{"compound": "CoAl2", "space_group": "P-3m1", "method": "PBEsol", "near-Fermi-level density of states (DOS, window half-width ≈ 0.2 eV) [states/eV per atom]": 0.617, "mean magnitude of the group velocity on the Fermi surface [10⁵ m/s]": 4.547, "spin polarisation in the vicinity of the Fermi level [%]": -7.85, "max. atomic spin moment m_s [μB]": 0.555}
{"compound": "B4CoFe3", "space_group": "No. 21", "method": "PBEsol", "near-Fermi-level density of states (DOS, window half-width ≈ 0.4 eV) [states/eV per atom]": 0.721, "spin polarisation in the vicinity of the Fermi level [%]": -55.47, "max. atomic spin moment m_s [μB]": 1.435, "total-energy difference E − E(ordered Imm2) [meV/atom]": 10.12}
{"compound": "CsCl-type TiZn", "method": "LDA", "B_0 [GPa]": 142}
{"compound": "GeHfO8Ti2", "space_group": "No. 25", "system": "-3% (001) biaxial strain, out-of-plane dimension fixed", "method": "SCAN", "electron effective mass m* [mₑ]": 3.21}
{"compound": "HfSe2", "space_group": "Fm-3m", "method": "RPBE", "near-Fermi-level density of states (DOS, window half-width ≈ 0.2 eV) [states/eV per atom]": 0.268, "mean magnitude of the group velocity on the Fermi surface [10⁵ m/s]": 5.214}
{"compound": "beta-Si3N4", "space_group": "P63/m", "system": "started as P63/m", "method": "PW91", "remark": "doubtful: it includes the strain energy of another functional's geometry", "energy relative to the I-43d phase [meV/atom]": -98.87}
{"compound": "Al6As7Ga", "space_group": "No. 160", "system": "[0001], [1-100] shear strain component = +2.25%", "method": "PET-MAD-S 1.6 (machine-learned potential)", "E_strain [meV/atom]": 1.248, "shear stress [GPa]": 0.790}
{"compound": "Pb2CGe", "space_group": "R3m", "method": "PBE", "V/N [A^3/atom]": 27}